First-principles data

| Compound | Space group | Theory | Remark | Result |
|---|---|---|---|---|
| trigonal RaAs2O6 | P-31m | hybrid DFT (HSE06) | doubtful | m_h* (harmonic average over directions) 1.784 m0 |
| monoclinic SnGe3Se8 | C2 | MACE-MPA-0 (machine-learned potential) | - | bulk modulus K 16 GPa |